tetragonal SrAgHg2F8 (No. 119) by HSE06 -> calculated minimum direct band gap 1.67 eV